DFT results

surface-fluorinated (-111)-oriented monoclinic HfO2 (fluorine areal density 18.3 nm⁻²), Si atom (bonded to 3 C and Cl) of intact adsorbed SiMe3Cl, coverage = 0.76/nm2 | HSE06 ΔSCF on r2SCAN+rVV10 geometries (remark: not checked against measurements; the surface is metastable, as it has a lower form; a bond of the surface opens) | core-level Si 2p3/2 binding-energy shift (relative to Si bonded to 3 C and Cl in gaseous SiMe3Cl): 1.24 eV
bare a-InGaZnO4 surface, Si atom (bonded to 4 Cl, and to O of the surface) of intact adsorbed SiCl4, coverage = 0.86/nm2 | r2SCAN ΔSCF on r2SCAN+rVV10 geometries (remark: not checked against measurements; one small patch, and a learned potential made the glass; at best metastable, as a reacted form is lower) | core-level Si 2p3/2 binding-energy shift (relative to Si bonded to 4 Cl in gaseous SiCl4): -0.89 eV | initial-state part of the Si 2p3/2 shift (relative to Si bonded to 4 Cl in gaseous SiCl4): 0.47 eV | final-state (screening) part of the Si 2p3/2 shift (relative to Si bonded to 4 Cl in gaseous SiCl4): -1.36 eV
beta-Si3N4 (0001) (clean surface), Si atom (bonded to 4 H) of intact adsorbed SiH4, coverage = 0.67/nm2 | PBEsol ΔSCF on r2SCAN+rVV10 geometries (remark: not checked against measurements; the surface is metastable, as it has a lower form; at best metastable, as a reacted form is lower) | core-level Si 2p3/2 binding-energy shift (relative to Si bonded to 4 H in gaseous SiH4): -0.50 eV
a-SiO2 functionalized with OH at 4.1 groups/nm², Si atom (in C4H12NSi; bonded to N and 2 C, and to O of the surface) of the adsorbed product of the step O-H* + SiMe2(NMe2)2 → O-SiMe2(NMe2)* + HNMe2, coverage = 0.69/nm2 | HSE06 ΔSCF on r2SCAN+rVV10 geometries (remark: not checked against measurements; one small patch, and a learned potential made the glass; the surface is metastable, as it has a lower form; the product may have lower forms) | core-level Si 2p3/2 binding-energy shift (relative to Si bonded to 2 N and 2 C in gaseous SiMe2(NMe2)2): 1.21 eV
dimerized Si(100) (2×1) fully covered by OH/H pairs, one per dimer, with the OH groups in line along one side of the row, Si atom (in a molecule with no bond to the surface; bonded to N and 3 C) of intact adsorbed SiMe3(NMe2), coverage = 0.85/nm2 | HSE06 ΔSCF on r2SCAN+rVV10 geometries (remark: not checked against measurements) | core-level Si 2p3/2 binding-energy shift (relative to Si bonded to N and 3 C in gaseous SiMe3(NMe2)): -0.41 eV
bare TiSi2 (001) substrate (C54 phase), Si atom (in H7NSi3; bonded to 2 H and N, and to Si and Ti of the surface) of reacted trisilylamine (split into H8NSi3 (on Si and Ti) and H (on Si and Ti)), coverage = 0.64/nm2 | RPBE ΔSCF on r2SCAN+rVV10 geometries (remark: not checked against measurements; the thin slab distorts; the surface is metastable, as it has a lower form; other products may be lower) | core-level Si 2p3/2 binding-energy shift (relative to Si bonded to 3 H and N in gaseous SiH3(NSi2H6), after adding the adsorbate-free surface's work function): -2.81 eV
bare (010) surface of NiSi (space group Pnma, b < a and b < c), Si atom (bonded to 3 C and N) of intact adsorbed SiMe3(NMe2), coverage = 0.89/nm2 | PBEsol ΔSCF on r2SCAN+rVV10 geometries (remark: not checked against measurements; the thin slab distorts; the surface is metastable, as it has a lower form; the hole is probably overscreened in this small cell) | core-level Si 2p3/2 binding-energy shift (relative to Si bonded to N and 3 C in gaseous SiMe3(NMe2), after adding the adsorbate-free surface's work function): 0.53 eV
adsorbate-free Mo (110) facet, Si atom (bonded to 4 F) of intact adsorbed SiF4, coverage = 0.89/nm2 | r2SCAN ΔSCF on r2SCAN+rVV10 geometries (remark: not checked against measurements; at best metastable, as a reacted form is lower) | core-level Si 2p3/2 binding-energy shift (relative to Si bonded to 4 F in gaseous SiF4, after adding the adsorbate-free surface's work function): -4.82 eV | initial-state part of the Si 2p3/2 shift (relative to Si bonded to 4 F in gaseous SiF4, after adding the adsorbate-free surface's work function): -0.60 eV | final-state (screening) part of the Si 2p3/2 shift (relative to Si bonded to 4 F in gaseous SiF4, after adding the adsorbate-free surface's work function): -4.22 eV
bare Si0.5Ge0.5(100), with buckled dimers (p(2×2)), Si atom (in Cl2HSi; bonded to H and 2 Cl, and to Ge of the surface) of reacted SiHCl3 (split into Cl2HSi (on Ge) and Cl (on Si)), coverage 0.82 per nm² | HSE06 ΔSCF on r2SCAN+rVV10 geometries (remark: not checked against measurements; one random arrangement of the alloy; other products may be lower) | core-level Si 2p3/2 binding-energy shift (relative to Si bonded to H and 3 Cl in gaseous SiHCl3): -2.87 eV
Al2O3 (amorphous, 7.2 surface F per nm²), Si atom (bonded to 3 C and Cl) of intact adsorbed SiMe3Cl, coverage = 0.90/nm2 | r2SCAN ΔSCF on r2SCAN+rVV10 geometries (remark: not checked against measurements; one small patch, and a learned potential made the glass; the surface is metastable, as it has a lower form) | core-level Si 2p3/2 binding-energy shift (relative to Si bonded to 3 C and Cl in gaseous SiMe3Cl): 0.73 eV | initial-state part of the Si 2p3/2 shift (relative to Si bonded to 3 C and Cl in gaseous SiMe3Cl): 1.44 eV | final-state (screening) part of the Si 2p3/2 shift (relative to Si bonded to 3 C and Cl in gaseous SiMe3Cl): -0.71 eV
adsorbate-free Ru (0001) facet, Si atom (bonded to 3 Ru of the surface) of reacted SiI4 (split into Si (on Ru) and 4 × I (on Ru)), coverage = 0.99/nm2 | RPBE ΔSCF on r2SCAN+rVV10 geometries (remark: not checked against measurements; other products may be lower) | core-level Si 2p3/2 binding-energy shift (relative to Si bonded to 4 I in gaseous SiI4, after adding the adsorbate-free surface's work function): -5.06 eV
clean Si-Co-Si trilayer-terminated CoSi2(111), Si atom (bonded to O and 3 C) of intact adsorbed SiMe3(OH), coverage = 0.91/nm2 | RPBE ΔSCF on r2SCAN+rVV10 geometries (remark: not checked against measurements; the hole is probably overscreened in this small cell) | core-level Si 2p3/2 binding-energy shift (relative to Si bonded to O and 3 C in gaseous SiMe3(OH), after adding the adsorbate-free surface's work function): 0.33 eV
bare RuAl (110) substrate, Si atom (in C3H9OSi; bonded to O and 3 C) of reacted SiMe3(OMe) (split into C3H9OSi (on Al and Ru) and CH3 (on Al and Ru)), coverage = 1.00/nm2 | RPBE ΔSCF on r2SCAN+rVV10 geometries (remark: not checked against measurements; other products may be lower) | core-level Si 2p3/2 binding-energy shift (relative to Si bonded to O and 3 C in gaseous SiMe3(OMe), after adding the adsorbate-free surface's work function): -0.62 eV
clean monoclinic ZrO2(-111) surface, Si atom (in Cl3Si; bonded to 3 Cl, and to O of the surface) of reacted SiCl4 (split into Cl3Si (on O and Zr) and Cl (on Zr)), coverage = 0.75/nm2 | HSE06 ΔSCF on r2SCAN+rVV10 geometries (remark: not checked against measurements; other products may be lower) | core-level Si 2p3/2 binding-energy shift (relative to Si bonded to 4 Cl in gaseous SiCl4): -1.37 eV
bare NiAl(110), Si atom (bonded to 2 Ni and Al of the surface) of reacted SiI4 (split into Si (on Al and Ni) and 4 × I (on Al and Ni)), coverage 1.08 per nm² | RPBE ΔSCF on r2SCAN+rVV10 geometries (remark: not checked against measurements; other products may be lower) | core-level Si 2p3/2 binding-energy shift (relative to Si bonded to 4 I in gaseous SiI4, after adding the adsorbate-free surface's work function): -5.17 eV
(111) surface of iridium with 25% of its fcc hollows occupied by oxygen in a 2×2 superstructure, Si atom (in Cl2Si; bonded to 2 Cl, and to O and Ir of the surface) of reacted Si2Cl6 (split into Cl2Si (on Ir and O), Cl3OSi (with O from the slab, on Ir) and Cl (on Ir)), coverage = 0.98/nm2 | r2SCAN ΔSCF on r2SCAN+rVV10 geometries (remark: not checked against measurements; other products may be lower) | core-level Si 2p3/2 binding-energy shift (relative to Si bonded to 3 Cl and Si in gaseous Si2Cl6, after adding the adsorbate-free surface's work function): -2.00 eV | initial-state part of the Si 2p3/2 shift (relative to Si bonded to 3 Cl and Si in gaseous Si2Cl6, after adding the adsorbate-free surface's work function): 0.12 eV | final-state (screening) part of the Si 2p3/2 shift (relative to Si bonded to 3 Cl and Si in gaseous Si2Cl6, after adding the adsorbate-free surface's work function): -2.12 eV
bare, unpassivated (101) surface of the anatase polymorph of TiO2, Si atom (in C3H9Si; bonded to 3 C, and to O of the surface) of reacted SiMe3Cl (split into C3H9Si (on O) and Cl (on Ti)), coverage = 0.86/nm2 | r2SCAN ΔSCF on r2SCAN+rVV10 geometries (remark: not checked against measurements; other products may be lower) | core-level Si 2p3/2 binding-energy shift (relative to Si bonded to 3 C and Cl in gaseous SiMe3Cl): -0.64 eV | initial-state part of the Si 2p3/2 shift (relative to Si bonded to 3 C and Cl in gaseous SiMe3Cl): 0.47 eV | final-state (screening) part of the Si 2p3/2 shift (relative to Si bonded to 3 C and Cl in gaseous SiMe3Cl): -1.11 eV
bare TiN (100) substrate, Si atom (bonded to 3 H and N; one of 2 alike) of intact adsorbed trisilylamine, coverage = 0.86/nm2 | r2SCAN ΔSCF on r2SCAN+rVV10 geometries (remark: not checked against measurements; at best metastable, as a reacted form is lower) | core-level Si 2p3/2 binding-energy shift (relative to Si bonded to 3 H and N in gaseous SiH3(NSi2H6), after adding the adsorbate-free surface's work function): -2.20 eV | initial-state part of the Si 2p3/2 shift (relative to Si bonded to 3 H and N in gaseous SiH3(NSi2H6), after adding the adsorbate-free surface's work function): 0.04 eV | final-state (screening) part of the Si 2p3/2 shift (relative to Si bonded to 3 H and N in gaseous SiH3(NSi2H6), after adding the adsorbate-free surface's work function): -2.24 eV
pristine bixbyite-type In2O3(111), Si atom (in C3H9Si; bonded to 3 C, and to O of the surface) of reacted SiMe3Cl (split into C3H9Si (on O) and Cl (on In)), coverage = 0.56/nm2 | r2SCAN ΔSCF on r2SCAN+rVV10 geometries (remark: not checked against measurements; other products may be lower) | core-level Si 2p3/2 binding-energy shift (relative to Si bonded to 3 C and Cl in gaseous SiMe3Cl): -1.42 eV | initial-state part of the Si 2p3/2 shift (relative to Si bonded to 3 C and Cl in gaseous SiMe3Cl): -0.39 eV | final-state (screening) part of the Si 2p3/2 shift (relative to Si bonded to 3 C and Cl in gaseous SiMe3Cl): -1.03 eV